With r²SCAN+D3(BJ), we obtain for GeO2 (space group I-4m2) (remark: doubtful: it includes the strain energy of another functional's geometry) an energy of formation of -1.76 eV per atom. Experimentally, GeO2 (hexagonal, P3121) has a formation enthalpy of -551 kJ/mol, or -1.904 eV/atom (298 K).
Calculations on HCoSe2 (space group Cmcm) with AM05 (remark: doubtful: it includes the strain energy of another functional's geometry) yield an energy of formation of -0.14 eV per atom.
Calculations on PbCd4S4Se (space group #119) with PBE+D3+SOC (remark: doubtful: it includes the strain energy of another functional's geometry) yield an energy of formation of -0.60 eV per atom.
Calculations on Al2B3N4P (space group Cm) with PET-OMAD-S (machine-learned potential) yield an energy of formation of -0.80 eV per atom.
With DFT-PBEsol, we obtain for strontium stannate (space group #156) an energy of formation of -2.05 eV per atom.
Calculations on Sc2In2GaN5 (space group #160) with PET-OMat-S (machine-learned potential) yield an energy of formation of -0.66 eV per atom.
Calculations on ThZn2 (space group P6/mmm) with DFT-r2SCAN yield an energy of formation of -0.30 eV per atom.
With DFT-PBE, we obtain for HfTaZr2Si4 (space group #47) an energy of formation of -0.44 eV per atom.